Computed values

crystal & space group & case & theory & remark & magnetization M [μB per atom] \\
\hline
WRu & Pm-3m & on the lattice of TiRu & LDA & - & 0.00 \\
Cr$_{2}$LaSiGeC & P4mm & - & HISS & - & 0.77 \\
PtCr$_{2}$WC & P4/mmm & (001) in-plane biaxial strain of -0.5% & rMGGAC & - & 0.00 \\
HgFeCd$_{2}$Te$_{4}$ & Pmm2 & - & r²SCAN & - & 0.00 \\
Al$_{4}$Nb$_{2}$Nd & I4/mmm & - & PBEsol & doubtful & 0.48 \\
Zn$_{3}$Mn$_{2}$Zr & P4/mmm & - & rVV10+SOC & - & 0.00 \\
Co4NiSi5 & P4/m & - & AM05 & - & 0.03 \\
NiPt$_{3}$ & P6$_{3}$/mmc & at 8 GPa & vdW-DF-cx & - & 0.23 \\